PaRaO2N (space group P4/mmm, #123) was studied in HSE06, where its theoretical least direct gap equals 3.46 eV, its theoretical band gap with spin-orbit coupling equals 3.03 eV and its theoretical least direct gap with spin-orbit coupling equals 3.15 eV.

Within HSE06, NdLa2K3O6 (space group C2/m, #12) (remark: 4f levels left out) is found to have a theoretical least direct gap of 5.20 eV.

Mn2Ca11N10 (space group Cm, #8) was studied in HSE06, where its theoretical least direct gap equals 1.54 eV.

GaNa4Cl5 (space group C2/m, #12) was studied in HSE06, where its theoretical least direct gap equals 4.82 eV and its theoretical band gap with spin-orbit coupling equals 4.58 eV.